Calculated properties

- gas-phase insertion Pt(CH3)2(cod) + SiHCl → Pt(SiHClCH3)(CH3)(cod), cod: 1,5-cyclooctadiene: ωB97X-D3(BJ) Hirshfeld charge on Pt in the product 0.24 e, Hirshfeld charge on Si in the product 0.19 e